DFT results

Crystal, Space group, Method, Formation energy [eV atom⁻¹]
Ge6SSe5, "C2/m, No. 12", PW91, -0.27
Ag3ClBr2, "P-3m1, No. 164", PBE+D4, -0.47